First-principles data

[r²SCAN+rVV10] Fm-3m Au(111)/Pna21 MgSiN2(010) stack (remark: this method failed a lab check: work of separation): work of separation = 1.28 J/m²
[r²SCAN+rVV10] ZnPS3 bilayer (remark: this method failed a lab check: work of separation): work of separation = 0.256 J/m²
[r²SCAN+rVV10] Fm-3m SrF2(111)/Fm-3m CaO(100) stack: work of separation = 0.625 J/m², shortest distance across = 2.34 Å, interface dipole = 0.247 eV
[r²SCAN+rVV10] R-3c Ga2O3(0001) on P-3c1 Mg4Ta2O9(0001): work of separation = 2.49 J/m², shortest distance across = 2.10 Å, interface dipole = 2.31 eV